Calculated properties

| compound | space group | system | method | remark | result |
|---|---|---|---|---|---|
| Al3La2Zn | R-3m | same cell size and shape as Sc2ZnAl3 | LDA | - | density of states within about 0.2 eV of the Fermi level 0.386 states/eV per atom |
| FeRhCoSi | F-43m | - | r2SCAN | - | density of states within about 0.2 eV of the Fermi level 0.632 states/eV per atom; mean Fermi velocity 3.611 10⁵ m/s; spin polarisation near the Fermi level -50.94 %; largest spin moment on one atom 3.262 μB |
| LaLu2Zn | P4mm | same cell size and shape as LaSc2Zn | N12 | - | density of states within about 0.2 eV of the Fermi level 1.000 states/eV per atom; mean Fermi velocity 2.986 10⁵ m/s |
| Cu3GeS4 | I-42m | same cell size and shape as Ag3GeS4 | r2SCAN | - | density of states within about 0.2 eV of the Fermi level 0.830 states/eV per atom |
| ordered Ti2Se0.5S0.5 | P-6m2 | - | revTPSS | doubtful: the average over energy may be far from the value at the Fermi level itself, and can even change the other way | density of states within about 0.2 eV of the Fermi level 0.607 states/eV per atom |
| Cd2Pt | Cmcm | same cell size and shape as PtAg2 | rSCAN | - | density of states within about 0.2 eV of the Fermi level 0.294 states/eV per atom |
| L12 Au3Cu | - | ε_biax = +2% in the (110) plane, all other strains zero | LDA | doubtful: the k-mesh, or the interpolation on it, may be too coarse | density of states within about 0.2 eV of the Fermi level 0.317 states/eV per atom; mean Fermi velocity 8.303 10⁵ m/s |
| GaNb3 | Pmmn | - | r2SCAN+SOC | - | density of states within about 0.2 eV of the Fermi level 0.750 states/eV per atom |